Computed values

Within r2SCAN+rVV10, a bilayer of GaSe-type GaInSe2 (Se-Ga-In-Se from the bottom) on ZrSe2 with its upper layer shifted 5/6 of the cell's long diagonal from AbC CbbC stacking (sites lettered from the bottom, anions in capitals, strained to a common lattice, AbC AccA is at 1/3) (remark: not checked against measurements) is found to have an energy relative to AbC AccA stacking of 51.56 meV per unit cell, an interlayer distance between facing atomic planes of 3.549 Å and an electrostatic potential jump from the vacuum below to the vacuum above of -195.5 mV.